Simulation summary

Formula	Space group	Method	Result
Rb2NaScBr6	I4/m	r2SCAN+rVV10	hole mass (in the ab plane) 3.4 m_e; hole mass (along c) 1.2 m_e
HfTiON2	I4mm	r²SCAN	hole mass (in the ab plane) 0.42 m_e
CsSbH2Br8	P-1	r2SCAN+rVV10	hole mass (at 7° from [1−10]) 0.85 m_e; hole mass (at 9° from [110]) 5.0 m_e
CuAm2(SO4)2(TeO3)2	P-1	r²SCAN	hole mass (at 5° from a) 18 m_e
C14H13N3O	P21	r2SCAN+rVV10	hole mass (along b) 2.8 m_e; hole mass (at 7° from a) 4.5 m_e; hole mass (at 7° from the normal to the ab plane) 26 m_e
CsGeB3O7	Pna21	r²SCAN	hole mass (along a) 7.3 m_e; hole mass (along b) 9.2 m_e; hole mass (along c) 11 m_e
Tl3USn2Se6	C2/m	r2SCAN+rVV10	hole mass (at 11° from [10−1]) 0.56 m_e; hole mass (along b) 0.79 m_e; hole mass (at 8° from [101]) 1.7 m_e
KTlHfF6	P-31c	r²SCAN	hole mass (in the ab plane) 1.9 m_e; hole mass (along c) 1.5 m_e
C14H10N6O4Zn	Cc	r2SCAN+rVV10	hole mass (at 6° from the normal to the bc plane) 33 m_e; hole mass (at 6° from c) 44 m_e
LuGeTe3	P-31m	r2SCAN+rVV10	hole mass (in the ab plane) 0.34 m_e; hole mass (along c) 2.2 m_e
KInP	C2/m	r2SCAN+rVV10	hole mass (at 15° from a) 0.44 m_e; hole mass (along b) 2.6 m_e; hole mass (at 15° from the normal to the ab plane) 2.6 m_e
Ba2ZnSb2	Cmc21	r2SCAN+rVV10	hole mass (along a) 0.16 m_e; hole mass (along b) 0.60 m_e; hole mass (along c) 0.85 m_e
Ce3PuO8	Cmmm	r²SCAN	hole mass (along c) 2.9 m_e
BaAg2OsCl8	P-1	r2SCAN+rVV10	hole mass (at 7° from [10−1]) 3.5 m_e; hole mass (at 14° from [1−11]) 7.0 m_e; hole mass (at 15° from the normal to the ac plane) 17 m_e
NaLiCoCl4	C2	r2SCAN+U+rVV10	hole mass (at 16° from c) 2.5 m_e; hole mass (at 16° from the normal to the bc plane) 3.9 m_e; hole mass (along b) 4.9 m_e
Sr5P8	C2/m	r2SCAN+rVV10	hole mass (at 2° from a) 0.46 m_e; hole mass (along b) 0.77 m_e; hole mass (at 2° from the normal to the ab plane) 2.1 m_e
Ca3Mn3N5	P-1	r²SCAN	hole mass (at 16° from [011]) 3.3 m_e; hole mass (at 9° from [01−1]) 5.0 m_e; hole mass (at 5° from a) 5.4 m_e
NaNpSn2Cl8	P-1	r2SCAN+rVV10	hole mass (at 21° from [110]) 7.8 m_e; hole mass (at 22° from a) 18 m_e
Ba3Bi(BO3)3	R-3	r²SCAN	hole mass (in the ab plane) 9.7 m_e; hole mass (along c) 7.3 m_e
SrAs2Se4	P1	r2SCAN+rVV10	hole mass (at 15° from [110]) 0.55 m_e; hole mass (at 4° from [101]) 2.5 m_e; hole mass (at 16° from [1−1−1]) 5.0 m_e
MgIn2F4	I4/mmm	r²SCAN	hole mass (in the ab plane) 0.73 m_e; hole mass (along c) 18 m_e
LaPaV2O8	I-4	r²SCAN	hole mass (in the ab plane) 3.7 m_e; hole mass (along c) 27 m_e
K3Pr2AcO6	C2/m	r²SCAN	hole mass (at 5° from a) 2.3 m_e; hole mass (along b) 3.0 m_e; hole mass (at 5° from the normal to the ab plane) 18 m_e
FrCoAlF6	Imma	r2SCAN+U	hole mass (along b) 11 m_e